Computed values

HSE06 with spin-orbit coupling gives half-Heusler PtLuSb [F-43m] a SOC-included electronic gap at the HSE06 level of 0.17 eV, an E<sub>inv</sub> (HSE06, negative for inverted bands) of 0.17 eV and a HSE06 topological band gap of 0.00 eV.

HSE06 with spin-orbit coupling predicts that tetragonal SnPtHg<sub>2</sub>Se<sub>4</sub> [I-4] has a SOC-included electronic gap at the HSE06 level of 0.00 eV and a HSE06 topological band gap of 0.00 eV.